First-principles data

According to r2SCAN+rVV10, ZnLiFrSe2 (I-4m2, No. 119) has a hull distance of 0.0 meV per atom, a density ρ of 5.78 g/cm³ and a formation energy with SOC of -1.255 eV per atom.
According to r²SCAN, V2NbTi2B6 (Cmmm, No. 65) has a per-atom electron population of the occupied Ti(3d) states of 2.9, a centre of gravity of the occupied Ti 3d states with respect to the Fermi energy of -2.27 eV, a per-atom electron population of the occupied Nb(4d) states of 4.1, a centre of gravity of the occupied Nb 4d states with respect to the Fermi energy of -4.15 eV, a per-atom electron population of the occupied V(3d) states of 3.9 and a centre of gravity of the occupied V 3d states with respect to the Fermi energy of -1.96 eV.
At the r2SCAN+rVV10 level, USr2KSe5 (Immm, No. 71) shows an average Bader volume per K atom of 25.9 Å^3, an average Bader volume per Sr atom of 21.0 Å^3, an average Bader volume per U atom of 18.8 Å^3 and an average Bader volume per Se atom of 41.6 Å^3.
According to r²SCAN, NaBS2O8 (P2/c) has a G of 16.6 GPa, a tensile modulus of 42.5 GPa, a Poisson ratio (ν) of 0.28, a density ρ of 2.46 g/cm³, a bulk modulus under hydrostatic loading of 29.7 GPa and a universal anisotropy of 2.6.
At the r²SCAN level, HfNiGa (P-62m) shows an electronic density of states at the Fermi level N(E_F) of 0.25 per eV per atom.
At the r²SCAN level, ordered Ta0.5Nb0.5Mn2 (P-3m1, No. 164) shows a plasma frequency of 2.00 eV, a square root of the mean-square Fermi velocity of 1.73 ×10⁵ m/s, a product of resistivity and mean free path of 23.5 ×10⁻¹⁶ Ω m², a minimum plasma energy ħω_p of 1.83 eV, a largest principal plasma frequency of 2.29 eV and a ρλ along the most favorable axis of 18.0 ×10⁻¹⁶ Ω m².
At the r²SCAN level, AlZn2Hf (P4/mmm, No. 123) shows a R(450 nm) of 51 %, a R(550 nm) of 48 %, a R(633 nm) of 47 % and a R(650 nm) of 46 %.
At the r²SCAN level, CuO5Se (P2_12_12_1, No. 19) shows a shortest O–O distance of 1.22 Å, a Se–O nearest-neighbor distance of 1.71 Å and a Cu–O nearest-neighbor distance of 1.85 Å.
According to r2SCAN+U, PtNiSr3O6 (R-3c, No. 167) has a Curie–Weiss temperature of -3.9 K.
At the r2SCAN+rVV10 level, C17H22O5S (P1, No. 1) shows a splitting of the top two valence bands of 0.18 eV.
At the r²SCAN level, MnHf5Sb2 (I4/mcm, No. 140) shows a per-atom electron population of the occupied Sb(5p) states of 3.6 and a centre of gravity of the occupied Sb 5p states with respect to the Fermi energy of -4.00 eV.
At the r2SCAN+rVV10 level, Hf3SbS8 (R-3m, No. 166) shows a R(450 nm) of 33 %, a R(550 nm) of 31 %, a R(633 nm) of 29 % and a R(650 nm) of 29 %.